Simulation summary

Formula, Case, Theory, Remark, "Br 3d5/2 BE shift (after adding the work function of the surface without adsorbates, reference: Br attached to Si in SiBr4 vapor) [eV]", "Br 3d5/2 BE shift, initial-state part (adsorbate-free surface WF added, reference: Br bonded to Si in gas-phase SiBr4) [eV]", "Br 3d5/2 BE shift due to final-state effects, referenced to Br bound to Si in SiBr4 vapor (WF of the adsorbate-free surface added to the BE) [eV]"
0.25 ML O(fcc)/Ir(111)-(2×2), "Br atom (in Br2Si; bonded to Si, and to Ir of the surface) of reacted SiBr4 (split into Br2Si (on Ir and O) and 2 × Br (on Ir)), surface coverage 0.98 nm⁻²", r2SCAN ΔSCF on r2SCAN+rVV10 geometries, not checked against measurements; other products may be lower, -1.94, 0.76, -2.70